formula	space group	theory	ΔE_f [eV atom⁻¹]
BaSrAuZn	R3m	vdW-DF3-opt1	-0.5